## junction of amorphous HfO2 and amorphous SiO2 between TiN(001) slabs with its oxygen content raised by 1.7 atoms per square nanometer, O atom (bonded to 1 H at 0.99 Å, 1 Si at 1.67 Å and 1 Ti at 2.19 Å; bonded to the added H; 2.1 Å into the amorphous SiO2 from the electrode's outer plane) at interstitial H (2.3 Å into the amorphous SiO2 from the electrode's outer plane) in a stack
LAK ΔSCF on r²SCAN geometries results
remark: atoms' shifts narrowly missed their lab check; one small model of the interface; the shift's zero is unsure by a few tenths of an eV; includes this model's interface dipole
O 1s core-level shift relative to the mean binding energy 3 to 5.5 Å from the metal in defect-free amorphous HfO2: 2.01 eV

## β-Si3N4(0001) surface with OH and NH densities of 6.0 and 6.0 nm⁻², respectively, reaction O-H* + HfCpCl3 → O-Hf(C5H5)Cl2* + HCl (HfCpCl3 = trichloro(cyclopentadienyl)hafnium), surface cell area 1.50 nm²
optB88-vdW//r²SCAN+rVV10 results
remark: r2SCAN+rVV10 missed its lab check on barriers; includes a surface proton's move; the slab has a lower form
barrier height measured from the adsorbed state: 1.06 eV

## the bcc Mo(110) / about 7 Å of melt-quenched MoO2 / bcc Mo(110) junction, the lowest in energy of 3 small samples, listed from the bottom up, close-packed rows parallel
r2SCAN results
remark: a learned potential made the glass; the film has reacted with the leads
Bader charge per area on the lower Mo (positive = electron loss): 4.6 e/nm²
net Bader charge of the MoO2 normalised by interface area: -11.5 e/nm²
net Bader charge per unit area of the upper Mo: 6.9 e/nm²

## single-atom C adsorbate on the Ni(111) facet
RPBE//rev-vdW-DF2 results
remark: the same calculation in rev-vdW-DF2 missed its lab check
formation energy referenced to gas-phase CH4 and H2: 2.39 eV

## clean (100)-oriented TiN surface, reaction RuCp2 → C10H9Ru* + H* (by C-H scission, with the H going to the surface's N; RuCp2 = bis(cyclopentadienyl)ruthenium) at a full inhibitor layer of butanethiol (bound by BuSH → C4H9S* + ½ H2; 5.6 per nm²), surface cell area 1.78 nm², p = 10 Pa
transition-state theory on rev-vdW-DF2//r²SCAN+rVV10 results
remark: not checked against measurements; from a constrained structure, not a true saddle; the inhibitors move aside, over an unknown barrier; the reference layer relaxed to a lower form; with estimated vibrations
log10 of the rate constant from the adsorbed state in s⁻¹ at 250 °C: -51.1

## am-SiO2 with 4.1 F per nm² of surface, ligand transfer F* + AlCl(CH3)2 → Cl* + AlF(CH3)2, which hands Cl to a top Si atom (originally bonded to 3 O and 1 F), 1.45 nm² supercell
ωB97M-V//r²SCAN+rVV10 results
remark: not checked against measurements; one patch of a glass that a learned potential made
adsorption energy of the unreacted molecule (negative = exothermic): -0.82 eV
energy of the separated products relative to the separated reactants: 0.33 eV

## free-electron attachment to vapor-phase CH2ClCH2Cl releasing one hydrogen atom and leaving CH2ClCHCl⁻ as a loosely bound adduct of its fragments, parent molecule: 1,2-dichloroethane
B2GP-PLYP-D3(BJ)//ωB97X-D3(BJ) results
remark: not checked against measurements
0 K thermochemical threshold energy: 0.95 eV

## OH-terminated amorphous Al2O3 (7.2 OH nm⁻²), C atom (bonded to 3 H and Si; one of 3 alike) of intact adsorbed SiMe3(OMe), adsorbed at an areal density of 0.90/nm²
PBEsol ΔSCF on r²SCAN+rVV10 geometries results
remark: its lab check passed, but had no case like this; one small patch, and a learned potential made the glass; the surface is metastable, as it has a lower form
C 1s BE (vs. E_vac of the adsorbate-free surface, one-point calibration to experiment): 289.84 eV

## 4H-SiC, point defect Cu_{C}, substitutional site 2a, coordination number 4 with Si ligands, mean bond length at the site 1.89 Å
HSE06 results
distance between Cu and its nearest neighbor Si in the 0 charge state: 2.13 Å
off-centre displacement of the Cu atom at charge 0: 0.02 Å
distance between Cu and its nearest neighbor Si in the -1 charge state: 2.07 Å
off-centre displacement of the Cu atom at charge -1: 0.29 Å
distance between Cu and its nearest neighbor Si in the -2 charge state: 2.06 Å
off-centre displacement of the Cu atom at charge -2: 0.06 Å

## gaseous mmp, name: 1-methoxy-2-methyl-2-propoxyl radical
B2GP-PLYP-D3(BJ)//ωB97X-D3(BJ) results
remark: not checked against measurements
VIE: 9.31 eV
adiabatic ionization energy (rearranged cation): 5.41 eV
EA_v: 1.81 eV
anion VDE: 2.15 eV

## one W atom on free-standing monolayer 1H-WS2 with a vacancy of one W and all its six S neighbours
RPBE on r²SCAN+rVV10 geometries results
remark: not checked against measurements; the empty opening is metastable; assumes that the spin changes freely; leaving the opening costs more
activation energy for penetration of the sheet from the site where it lands: 0.43 eV

## skutterudite NiSb3, relaxed using the r2SCAN functional
r²SCAN+SOC results
specific Sharvin conductance, (001) plane: 0.396 ×10¹⁵ S/m²
specific Sharvin conductance, (110) plane: 0.423 ×10¹⁵ S/m²
specific Sharvin conductance, (111) plane: 0.431 ×10¹⁵ S/m²

## RhSi (P2_13), freestanding nanowire (growth direction [100], diameter 0.84 nm), periodic Rh10Si10 cell of 20 atoms, current parallel to the wire, at 300 K
PBEsol + non-self-consistent spin-orbit coupling on rescaled r²SCAN geometries results
remark: not checked against measurements
ballistic Landauer conductance at μ − EF = -0.2 eV: 2.78 G₀
ballistic Landauer conductance at μ − EF = -0.1 eV: 1.98 G₀
ballistic Landauer conductance at μ − EF = +0.1 eV: 2.14 G₀
ballistic Landauer conductance at μ − EF = +0.2 eV: 2.91 G₀

## corundum-type Ga2O3, point defect Ge_{Ga}
HSE06 + a hydrogenic model with r²SCAN's band mass results
remark: the host's gap may be too narrow; this method missed its lab check
(+1/0) CTL above the VBM: 4.62 eV
donor ionization energy (+1/0): 0.02 eV
measured: Ga2O3 (β, C2/m): defect level below the conduction band 17.5 meV, or 0.0175 eV (for Ge, donor), defect level below the conduction band 0.03 eV (for Ge, donor, Ga site, temperature-dependent Hall effect)

## non-crystalline ZrO2, one H2 molecule
r²SCAN on r²SCAN+rVV10 geometries results
remark: not checked against measurements; a learned potential made the glass; for the intact gas, which may also react with the glass
E(host + gas) − E(host) − E(free gas) at the most stable site (median of 5 cells): 0.22 eV

## H in the symmetric tilt Σ3(112)/[1-10] GB of fcc Ir, ground-state solute position, one solute per 0.72 nm² of boundary
r2SCAN results
smallest H-Ir spacing around the H solute: 1.76 Å
atoms-in-molecules (AIM) charge of the H solute atom: -0.08 e
Voronoi volume of the H solute: 10.2 Å3